Q: What does DFT (LDA) give for PbHg3Se4 in P-43m, #215?
A: The vt (polycrystal) is 0.768 km s⁻¹ and the Debye temperature ΘD from the average sound velocity is 83.72 K.

Task: estimate the DFT (r2SCAN) result for ScBa2O3 in Immm, #71 (+1.5% strain along the [001] axis, no transverse cell relaxation).
Answer: DOS within ~0.2 eV of EF 0.122 states/eV per atom, energy difference ΔE with respect to the unstrained lattice 2.034 meV per atom and σ (uniaxial, tension positive) 2.269 GPa

Q: What does HISS give for Zr6CB5 in P4/mmm (on the lattice of Zr6CN5)?
A: The theoretical band gap is 0.00 eV.

Task: estimate the BEEF-vdW result for RhTa in P4/mmm, #123.
Answer: ΔEf -0.45 eV/atom

Q: What does vdW-DF-C09 give for NaGaSe2 in R-3m (remark: without LO-TO splitting)?
A: The maximum zone-center phonon frequency (no LO-TO splitting) is 237 1/cm.

Experimentally, SnAlAgSe4 (tetragonal) has a band gap of 1.85 eV.
Task: estimate the hybrid DFT (HSE06) result for SnAlAgSe4 in I-4, #82.
Answer: theoretical band gap 2.12 eV

Task: estimate the DFT-PBEsol result for PbSnHf4As6 in I-42m, #121 (lattice parameters set to Hf4PbGeAs6 values).
Answer: softest optical mode frequency at q = 0 (negative if unstable) 54.87 1/cm

Task: estimate the DFT-PBEsol result for Zn3Al in R-3m, #166 (ε_biax = -1.5% in the (0001) plane).
Answer: atomic volume 14.7 Å³/atom